| Formula | Symmetry | Case | Theory | Remark | Result |
|---|---|---|---|---|---|
| ordered Bi2S2.5Se0.5 | C2/m | - | PBEsol | - | elastic-constant Debye temperature T_D 174.9 K |
| Hf2 Pt3 | I4/mmm | (001)-oriented surface, 21.8 Å slab | HSE06 | doubtful: it includes the strain energy of another functional's geometry | surface energy γ 2.32 J/m² |
| As1 Bi1 K6 | P-6m2 | (11-20)-oriented surface, 8.9 Å slab | PBEsol | - | surface energy γ 0.27 J/m² |
| AlB2-type MgB2 | P6/mmm | - | r2SCAN+D4 | - | density of states N(E) averaged over approximately E_F ± 0.4 eV 0.204 states/eV per atom |